## β-Si3N4(0001) with 6.0 F and 6.0 NH per nm², Cl atom (bonded to Hf; one of 4 alike) of intact adsorbed HfCl4, coverage 0.67 per nm²
r2SCAN on r2SCAN+rVV10 geometries results
Bader charge of Cl (ground state): -0.58 e
Bader charge of Cl (with the core hole, counting its charge): 0.12 e
adsorbate's gain of Bader electrons with the core hole (which overstates the charge transfer): 0.05
range of the initial-state Cl 2p3/2 shifts over the like atoms (highest less lowest): 0.25 eV

## p(2×2)-O/Ir(111) (0.25 ML, fcc hollow), Cl atom (in Cl2Ga; bonded to Ga, and to Ir of the surface) of reacted GaCl3 (split into Cl2Ga (on Ir) and Cl (on Ir)), coverage 0.98 per nm²
r2SCAN on r2SCAN+rVV10 geometries results
remark: other products may be lower
Bader charge of Cl (ground state): -0.45 e
Bader charge of Cl (with the core hole, counting its charge): 0.04 e
adsorbate's gain of Bader electrons with the core hole (which overstates the charge transfer): 0.64

## bare Si(100) slab with p(2×2) dimer buckling, Cl atom (bonded to Mo) of intact adsorbed MoO2Cl2, coverage 0.85 per nm²
r2SCAN on r2SCAN+rVV10 geometries results
remark: at best metastable, as a reacted form is lower; less sure, as electrons probably drifted into a level that the hole pulls down
Bader charge of Cl (with the core hole, counting its charge): 0.10 e
adsorbate's gain of Bader electrons with the core hole (which overstates the charge transfer): 0.50

## bare Ge(100) slab with p(2×2) dimer buckling, Cl atom (bonded to Ti, and to Ge of the surface) of intact adsorbed TiCl4, coverage 0.78 per nm²
r2SCAN on r2SCAN+rVV10 geometries results
Bader charge of Cl (ground state): -0.59 e
Bader charge of Cl (with the core hole, counting its charge): 0.01 e
adsorbate's gain of Bader electrons with the core hole (which overstates the charge transfer): 0.36

## hydroxylated β-Ga2O3(010), with 5.8 terminal OH and 5.8 bridging OH per nm², Cl atom (in Cl5Si2; bonded to Si; accepting an H bond from O) of the adsorbed product of the step O-H* + Si2Cl6 → O-Si(SiCl3)Cl2* + HCl (SiCl3 = trichlorosilyl), coverage 0.73 per nm²
r2SCAN on r2SCAN+rVV10 geometries results
remark: the product may have lower forms
Bader charge of Cl (ground state): -0.74 e
Bader charge of Cl (with the core hole, counting its charge): -0.01 e
adsorbate's gain of Bader electrons with the core hole (which overstates the charge transfer): 0.15

## Ru(0001) with a quarter monolayer of atomic oxygen adsorbed at hcp hollows in a (2×2) arrangement, Cl atom (in Cl3Si; bonded to Si; Cl-Si 2.02 Å) of the adsorbed product of the step Si2Cl6 → SiCl3* + SiCl3* (SiCl3 = trichlorosilyl), coverage 0.99 per nm²
r2SCAN on r2SCAN+rVV10 geometries results
remark: the product may have lower forms
Bader charge of Cl (ground state): -0.73 e
Bader charge of Cl (with the core hole, counting its charge): -0.04 e
adsorbate's gain of Bader electrons with the core hole (which overstates the charge transfer): 0.66

## hydroxylated α-Al2O3(0001), with 15.3 bridging OH per nm², Cl atom (in Cl5Ga2; bonded to 2 Ga) of the adsorbed product of the step O-H* + Ga2Cl6 → O-Ga2Cl5* + HCl, coverage 0.73 per nm²
r2SCAN on r2SCAN+rVV10 geometries results
remark: the product may have lower forms
Bader charge of Cl (ground state): -0.58 e
Bader charge of Cl (with the core hole, counting its charge): 0.07 e
adsorbate's gain of Bader electrons with the core hole (which overstates the charge transfer): 0.19

## bare Si0.5Ge0.5(100), with buckled dimers (p(2×2)), Cl atom (bonded to Mo, and to Si of the surface) of intact adsorbed MoO2Cl2, coverage 0.82 per nm²
r2SCAN on r2SCAN+rVV10 geometries results
remark: one random arrangement of the alloy; at best metastable, as a reacted form is lower
Bader charge of Cl (ground state): -0.65 e

## monoclinic zirconia, (C_O + Cl_O) complex, charge +3, on the O site with 3 Zr at 2.05 to 2.16 Å, atom: Cl with 6 Zr at 2.45 to 3.30 Å and 8 O at 2.74 to 3.09 Å, part of the defect
r²SCAN results
Bader charge of Cl (ground state): -0.72 e